Simulation summary

amorphous Si74B26 oxynitride with 63% N; r2SCAN with HSE06's shift (remark: a learned potential made the glass); theoretical Tauc gap: 4.76 eV; index of refraction at 633 nm: 1.825
glassy Ge32Se34Te34; r2SCAN+rVV10 (remark: a learned potential made the glass); mass per unit volume: 4.863 g cm⁻³; E-modulus: 19.9 GPa; mean coordination number (MCN): 2.63; average nearest-neighbor bond length: 2.517 Å; formation energy E_f: -0.0712 eV atom⁻¹
amorphous Sb19Ge14Se38.9Te28.1; a learned potential; density (d): 5.011 g cm⁻³; atomic density: 30.21 atoms/nm³; average CN: 2.608
amorphous Si36Ta34Ti20Zr10 oxide; r2SCAN with HSE06's shift (remark: a learned potential made the glass); theoretical Tauc gap: 4.43 eV; index of refraction at 633 nm: 1.912
glassy SiOxNy (N/(N+O) = 0.32); r2SCAN with HSE06's shift (remark: a learned potential made the glass); theoretical Tauc gap: 5.46 eV; index of refraction at 633 nm: 1.664
glassy Zn0.71Si0.29O1.29; r2SCAN with HSE06's shift (remark: a learned potential made the glass); index of refraction at 633 nm: 1.791
glassy Y0.53Hf0.47OxNy (N/(N+O) = 0.26); DFT (r2SCAN) (remark: a learned potential made the glass); εs: 21.5
glassy Zr0.55Hf0.21Ba0.17Sc0.07O1.795; DFT (r2SCAN) (remark: a learned potential made the glass); εs: 19.4
amorphous Ti43Ta38La19 oxide; r2SCAN+rVV10 (remark: a learned potential made the glass); mass per unit volume: 6.119 g cm⁻³; E-modulus: 98.5 GPa; mean coordination of the cations: 6.01; average nearest-neighbor bond length: 2.086 Å; formation energy E_f: -3.30 eV atom⁻¹
amorphous Sb33Se34Te33; r2SCAN+rVV10 (remark: a learned potential made the glass); mass per unit volume: 5.549 g cm⁻³; E-modulus: 20.0 GPa; average nearest-neighbor bond length: 2.750 Å; formation energy E_f: -0.0830 eV atom⁻¹
glassy Si0.63B0.28Al0.09OxNy (N/(N+O) = 0.46); r2SCAN with HSE06's shift (remark: a learned potential made the glass); theoretical Tauc gap: 5.23 eV; index of refraction at 633 nm: 1.720
glassy Hf0.59Si0.3Zr0.11O2; r2SCAN+rVV10 (remark: a learned potential made the glass); mass per unit volume: 6.790 g cm⁻³; E-modulus: 119 GPa; mean coordination of the cations: 5.66; average nearest-neighbor bond length: 2.011 Å; formation energy E_f: -3.47 eV atom⁻¹
glassy Ti0.58Hf0.31Nb0.11O2.055; r2SCAN with HSE06's shift (remark: a learned potential made the glass); theoretical Tauc gap: 4.05 eV; index of refraction at 633 nm: 2.295
glassy Bi0.51Al0.4Si0.09O1.545; r2SCAN+rVV10 (remark: a learned potential made the glass); mass per unit volume: 6.395 g cm⁻³; E-modulus: 66.5 GPa; mean coordination of the cations: 4.65; average nearest-neighbor bond length: 2.051 Å; formation energy E_f: -2.25 eV atom⁻¹
glassy Si0.57La0.36Ti0.07O1.82; DFT (r2SCAN) (remark: a learned potential made the glass); energy of formation: -3.237 eV atom⁻¹
glassy Ge12Sb12Se76; r2SCAN with HSE06's shift (remark: a learned potential made the glass); index of refraction at 1550 nm: 2.790
glassy Sn0.6Zn0.29Mg0.11O1.6; DFT (r2SCAN) (remark: a learned potential made the glass); εs: 14.0
glassy In0.41Ga0.39Sn0.2O1.6; r2SCAN+rVV10 (remark: a learned potential made the glass); mass per unit volume: 6.227 g cm⁻³; E-modulus: 115 GPa; mean coordination of the cations: 5.31; average nearest-neighbor bond length: 2.048 Å; formation energy E_f: -1.86 eV atom⁻¹
HfO₂–SiO₂–Al₂O₃ glass (67.7 mol% HfO₂, 26.5 mol% SiO₂, 5.8 mol% Al₂O₃); DFT (r2SCAN) (remark: a learned potential made the glass); εs: 13.1
glassy As19Ge27Te54; r2SCAN+rVV10 (remark: a learned potential made the glass); mass per unit volume: 5.287 g cm⁻³; E-modulus: 22.3 GPa; mean coordination number (MCN): 2.76; average nearest-neighbor bond length: 2.626 Å; formation energy E_f: 0.0658 eV atom⁻¹
amorphous Sb38Ge23Te39; r2SCAN with HSE06's shift (remark: a learned potential made the glass); index of refraction at 1550 nm: 5.264
glassy As19Ge8Se51.1Te21.9; r2SCAN+D3 (remark: a learned potential made the glass); energy of formation: -0.0199 eV atom⁻¹
amorphous Sn44Ge26Zn25In5 oxide; r2SCAN with HSE06's shift (remark: a learned potential made the glass); index of refraction at 633 nm: 2.009
glassy Al0.5Si0.38La0.12O1.69; hybrid DFT (HSE06) (remark: a learned potential made the glass); theoretical Eg including tail states: 5.75 eV
glassy As34S66; r2SCAN with HSE06's shift (remark: a learned potential made the glass; this method failed a lab check: Tauc gap, between like materials); theoretical Tauc gap: 2.10 eV
amorphous As26Ge16Se58; r2SCAN with HSE06's shift (remark: a learned potential made the glass; this method failed a lab check: Tauc gap, between like materials); theoretical Tauc gap: 1.65 eV
amorphous Sn72Al28 oxide; r2SCAN+rVV10 (remark: a learned potential made the glass); mass per unit volume: 5.868 g cm⁻³; E-modulus: 135 GPa; mean coordination of the cations: 5.56; average nearest-neighbor bond length: 2.010 Å; formation energy E_f: -2.09 eV atom⁻¹
amorphous In59Sn21Zn20 oxide; r2SCAN with HSE06's shift (remark: a learned potential made the glass); index of refraction at 633 nm: 2.136
glassy Sn0.64In0.17Si0.1W0.09O2.005; r2SCAN with HSE06's shift (remark: a learned potential made the glass); theoretical Tauc gap: 3.06 eV; index of refraction at 633 nm: 2.025
glassy Ta0.44Hf0.32Y0.24O2.1; r2SCAN with HSE06's shift (remark: a learned potential made the glass); theoretical Tauc gap: 4.95 eV; index of refraction at 633 nm: 2.083
amorphous Ge48As5Te47; r2SCAN with HSE06's shift (remark: a learned potential made the glass; this method failed a lab check: Tauc gap, between like materials); theoretical Tauc gap: 0.425 eV
glassy Ga16Ge20Se64; DFT (r2SCAN) (remark: a learned potential made the glass); εs: 10.3